First-principles data

According to HISS, interstitial O near the a-HfO2/a-In2O3 interface (1.4 Å into the amorphous In2O3 from interface 1, bonded to 2 In + 1 O at charge +2, bonded to 4 In at charge -2) (remark: one site in one model; a metastable level in HSE06; its depth differs with its charge; the same calculation in HSE06 missed its lab check) has a +1/0 CTL referenced to the VBM of amorphous In2O3 of 1.41 eV.